DFT results

Task: estimate the r2SCAN result for amorphous HfO2 with a Ga3Zr overlayer (remark: a learned potential made the glass; this method failed a lab check: effective work function on HfO₂).
Answer: effective work function 3.777 eV

Q: What does r2SCAN+rVV10 give for Ta(110) on Nb2O5(100) (B-type pentoxide structure) (remark: this method failed its lab check)?
A: The work of separation is 3.77 J/m², the work of adhesion (at most twice the metal's surface energy) is 3.77 J/m² and the contact angle is 71 degrees.

Task: estimate the dielectric-dependent PBE0 result for the amorphous GaInO3/SiGe3 heterojunction (remark: a learned potential made the glass; this method failed its lab check).
Answer: theoretical insulator gap 3.382 eV

Task: estimate the r2SCAN+rVV10 result for LaOCl (001) [P4/nmm]/Ta (110) [Im-3m] (remark: an idealized interface; this method failed its lab check).
Answer: inverse interface capacitance with frozen ions -2.6 m²/F and added equivalent oxide thickness with frozen ions -0.9 Å

Q: What does r2SCAN+rVV10 with HSE06 band edges give for monolayer PdSe2 stacked on monolayer PtSe2?
A: The electron barrier from the lower sheet into the upper is 0.371 eV.

Q: What does a dielectric-dependent hybrid+SOC give for the LaxBi1−xScO3 (x = 0.5)–SrZrO3 heterointerface (substrate: Sr0.5Pb0.5Zr0.5Sn0.5O3(001))?
A: The hole barrier from the first layer into the second is 1.058 eV, the theoretical first layer's gap is 3.853 eV and the theoretical second layer's gap is 5.917 eV.

Q: What does r2SCAN+rVV10 with HSE06 band edges give for the InSe (0001) [R3m]/Mg4Nb2O9 (0001) [P-3c1] heterointerface?
A: The valence offset (film less substrate) is 1.13 eV and the conduction offset (film less substrate) is -2.99 eV.

Q: What does r2SCAN+rVV10 with HSE06 band edges give for the Sc4C3 (100) [I-43d]/HfO2 (010) [Pbca] heterointerface?
A: The valence offset (film less substrate) is 5.32 eV and the conduction offset (film less substrate) is 0.28 eV.

Task: estimate the r2SCAN+rVV10 result for FePt (100) [P4/mmm]/BAsO4 (100) [I-4].
Answer: shortest distance across 1.87 Å and interface dipole -2.63 eV

Task: estimate the r2SCAN+rVV10 with HSE06 band edges result for R-3c LaAlO3(10-14) on Cc Cu2SiSe3(010).
Answer: valence offset (film less substrate) -3.83 eV and conduction offset (film less substrate) 0.00 eV

Q: What does r2SCAN+rVV10 give for TaB (111) [Cmcm]/GaGeTe (0001) [R-3m]?
A: The shortest distance across is 2.80 Å and the interface dipole is 0.37 eV.

Task: estimate the r2SCAN result for gallium replacing silicon at the interface between ScSi(010) and Si(001) (1.69×10¹⁴ atoms/cm²) (remark: a lone dopant may differ; an idealized interface; this method failed its lab check).
Answer: energy relative to the main interface site (in place of Si, in the interior of Si) 1.13 eV, energy relative to the main interface site (in place of Si, in the seventh atomic layer of Si) 0.83 eV, energy relative to the main interface site (in place of Si, in the third atomic layer of Si) 0.12 eV, energy relative to the main interface site (in place of Si, in the second atomic layer of Si) 0.00 eV, energy relative to the main interface site (in place of Si, in the first atomic layer of Si) 0.55 eV and energy relative to the main interface site (in place of Si, in the third atomic layer of ScSi) 0.72 eV